Task: estimate the DFT (PBEsol) result for SnGeSi2O8 (P1).
Answer: volume 17 Å³/atom

Q: What does r2SCAN meta-GGA give for a substitutional gallium impurity at the tin site (Ga_Sn) (site 1 of 2) in orthorhombic Ni6AuIn3Sn2 (Pmm2, #25) (1 in every 4 substituted)?
A: The lattice constant a is 4.300 Å, the lattice constant b is 5.160 Å, the lattice constant c is 8.953 Å, the mean distance from the doped site to its 6 nearest neighbours is 2.568 Å and the change in volume per atom is -1.510 %.

Q: What does r2SCAN meta-GGA give for trigonal Y3PdZn3Ge2 (P31m, #157)?
A: The lattice constant a is 6.941 Å and the lattice constant c is 4.220 Å.

Task: estimate the DFT (PBEsol) result for neutral antisite aluminum on the gold sublattice (Al_Au) in monoclinic AuAlS2 (P2/c, #13) (32-atom supercell, elemental reference states).
Answer: defect formation energy 0.3 eV